Computed values

Crystal  Symmetry  Method  Result
Sr2Cu4SbAs3  P-4m2  r2SCAN meta-GGA  field gradient Vzz (Sr) 1.98 ×10²¹ V/m²; field gradient's asymmetry (Sr) 0.20; quadrupole coupling size (Sr) 14.6 MHz; highest NQR line (Sr) 2.43 MHz; field gradient Vzz (Sb) -28.9 ×10²¹ V/m²; field gradient's asymmetry (Sb) 0.00
GdSbO2Br2  P4mm  r2SCAN+rVV10  field gradient Vzz (Gd) 9.57 ×10²¹ V/m²; field gradient's asymmetry (Gd) 0.00; quadrupole coupling size (Gd) 294 MHz; highest NQR line (Gd) 147 MHz; field gradient Vzz (Sb) -9.83 ×10²¹ V/m²; field gradient's asymmetry (Sb) 0.00